DFT results

KYbO2 (#122)
functional: the free ion's multiplets
theoretical free-ion effective moment per f ion at 300 K: 4.5 μ_B

Ba2EuNbO6 (#87)
functional: the free ion's multiplets
theoretical free-ion effective moment per f ion at 300 K: 3.1 μ_B

Ce3Ta2N6 (#139)
functional: the free ion's multiplets
theoretical free-ion effective moment per f ion at 300 K: 2.6 μ_B

SmPb2Sn (#123)
functional: the free ion's multiplets
theoretical free-ion effective moment per f ion at 300 K: 1.6 μ_B